DFT results

CaN2F2 (C2/m) was studied in hybrid DFT (HSE06), where its calculated band gap equals 8.46 eV. K3HPo (Pm-3m) was studied in hybrid DFT (HSE06), where its calculated band gap equals 3.37 eV. Within hybrid DFT (HSE06), K3Y3TeS8 (R-3m) is found to have a calculated band gap of 2.48 eV. NaMg2RuH7 (P63/mmc) was studied in hybrid DFT (HSE06), where its calculated band gap equals 4.53 eV. C3H5KN4O3S (P21/c) was studied in hybrid DFT (HSE06), where its calculated band gap equals 5.92 eV. Within hybrid DFT (HSE06), C12H13BrO3 (P21) is found to have a calculated band gap of 5.16 eV. NaAgPuS3 (P21/m) was studied in hybrid DFT (HSE06), where its calculated band gap equals 1.14 eV. Within DFT (r2SCAN), Ba9Sc2Si6O24 (R-3) is found to have a calculated band gap of 4.99 eV. Within hybrid DFT (HSE06), NiHfAsO6 (P42nm) is found to have a calculated band gap of 1.51 eV. Ca3Ag3SbAs2 (P-62m) was studied in hybrid DFT (HSE06), where its calculated band gap equals 0.00 eV. CsNaSrCl4 (P21/m) was studied in hybrid DFT (HSE06), where its calculated band gap equals 6.12 eV. Within hybrid DFT (HSE06), La4GeSe2S (Imma) is found to have a calculated band gap of 0.00 eV. Within hybrid DFT (HSE06), C10H22Cl4N2Pd (P21/c) is found to have a calculated band gap of 3.58 eV. Within DFT (r2SCAN), LaGa4Am3O12 (Pm) is found to have a calculated band gap of 0.36 eV. Within DFT (r2SCAN), LiAgSiF6 (P-31c) is found to have a calculated band gap of 3.78 eV. Within r2SCAN+U, AgCoPdO4 (Imma) is found to have a calculated band gap of 0.69 eV.